First-principles data

Q: What does r2SCAN-D4//ωB97X-D3(BJ) give for the gas-phase dissociation InMe2(NC4H8) → InMe2 + NC4H8 (ligand: pyrrolidino) (remark: not checked against measurements)?
A: The dissociation energy at 0 K is 2.36 eV.